Crystal  Space group  Case  Functional  Remark  Calculated band gap [eV]
cesium gold oxide (CsAu₃O₂)  P-3m1  -  DFT-PBEsol  -  1.89
tetragonal lead(II) titanate  P4mm  +1.6% biaxial strain parallel to (001)  HSEsol  -  2.81
TlSe-type In₀.₅Ga₀.₅Se  -  -  rVV10  -  0.00
HfGeO4  P-4m2  -  GW (G₀W₀@PBE)  -  2.16
CoPd₃Ge₂Si₂  Pm  -  SCAN  -  0.00
gallium vanadium carbide (GaVC₂)  P3m1  -1.5% [0001] uniaxial strain  DFT-PBE  -  0.35
WSeTe  -  atomically thin sheet  hybrid DFT (HSE06)  -  1.89
magnesium yttrium telluride (MgY₂Te₄)  P-6m2  -  GW (G₀W₀@PBEsol)  -  2.03
zirconium tantalum telluride (ZrTaTe₄)  P-3m1  -1.5% [11-20] uniaxial strain  r²SCAN+rVV10  -  0.00
Cs3Cl2Br  Immm  -1.2% uniaxial strain along [100]  hybrid DFT (HSE06)  -  5.79
ScGa2In3N6  C2/m  -  rSCAN  -  1.46
HfMoCN  P3m1  -3% biaxial strain parallel to (0001)  DFT-PBE  -  0.00
Ti3Nb2C2N3  Imm2  -2.25% biaxial strain in the (001) plane, other dimensions held  DFT (LDA)  -  0.00
zirconium niobium tungsten nitride (ZrNbW₂N₄)  Pmm2  -1% biaxial strain parallel to (001)  DFT-PBEsol  -  0.00
cubic lead(II) zirconate  -  initial space group: Pm-3m  DFT-PBEsol  -  2.21
cobalt ruthenium silicide (CoRu₃Si₄)  Pm  +0.75% [100] uniaxial strain  DFT-PBE  -  0.00
Fe₂Mn intermetallic  I4/mmm  -1.5% [110] uniaxial strain  DFT-PBEsol  doubtful  0.00
MgBa2TeO6  Fm-3m  -  hybrid DFT (HSE06)  -  3.53
ordered HgS₀.₂Te₀.₈  I4/mmm  -  DFT-PBEsol  -  0.00
Sn₂CO₆  C222  -  HSE06@PBE  -  3.35
gold manganese antimonide (AuMnSb)  P4/nmm  -  PW91  -  0.00
cobalt palladium silicide (Co₃PdSi₈)  Pmmm  -  DFT (LDA)  -  0.00
hafnium zirconium tin sulfide (Hf₂ZrSnS₈)  -  atomically thin sheet  DFT (LDA)  -  0.81
ordered AlP₀.₅As₀.₅  R3m  -1.5% biaxial strain parallel to (0001)  HSE06@PBE  -  1.96
In2Al3P2As3  R3m  -  RPBE  -  0.74
niobium tungsten molybdenum sulfide (NbWMo₂S₈)  Cm  -  GFN1-xTB (tight binding)  -  0.00
diantimony triselenide  -  atomically thin sheet  PW91  -  0.52
Ag₂Cu₂TeO₆  C2/m  -  PBE0  doubtful: the step to a band edge, which was taken from another method's bands, may not hold here  2.80
TiCrCl6  -  sheet  hybrid DFT (HSE06)  -  2.02
niobium sulfide (Nb₂S₅)  Pbam  under 7.5 GPa  DFT-PBE  -  0.00
MgHg4S5  I-4  +3% uniaxial strain along [110]  RPBE+D3  -  0.32
PbSiGe2  P3m1  +1.5% biaxial strain in the (0001) plane, other dimensions held  DFT (LDA)  -  0.00